Computed values

compound; space group; functional; result; experiment
alpha-Al2O3; -; PBEsol; "density 3.954 g/cm³; mean distance to the nearest neighbour 1.862 Å; lattice constant a 4.775 Å; lattice constant c 13.01 Å; shortest distance from Al to another atom 1.862 Å"; density = 3.9 g/cm³ (corundum, sapphire), a = 4.758, c = 12.991 Å (α)
Ga2AlNAs2; P3m1; PBEsol; "density 4.906 g/cm³; mean distance to the nearest neighbour 2.182 Å; lattice constant a 3.746 Å; lattice constant c 9.200 Å; mean distance from the N site to its 4 nearest neighbours 2.134 Å"; -
Co7PtPd6; P4/mmm; PBEsol; "density 11.58 g/cm³; mean distance to the nearest neighbour 2.614 Å; lattice constant a 2.639 Å; lattice constant c 25.66 Å; mean distance from the Co site to its 12 nearest neighbours 2.623 Å"; -
Mg2ZnCl6; C2/m; PBE+D3(BJ); "density 2.768 g/cm³; mean distance to the nearest neighbour 2.484 Å; lattice constant a 18.63 Å; lattice constant b 3.595 Å; lattice constant c 6.201 Å; β of the conventional cell 109.3 °"; -